First-principles data

Compound; System; Functional; Remark; ¹⁴N quadrupole coupling constant e²qQ/h [MHz]
β-Si₃N₄; Mg_Si-V_N complex, charge -2, spin 1/2, on the N site with 3 Si at a mean 1.73 Å, about Cs symmetry, nucleus: N with 2 Si at 1.66 Å and 1 Mg at 2.00 Å, 3.05 Å from the atom with the most spin; DD-PBE0 on HSE06 geometries; the sign means little, as η is near 1; -1.56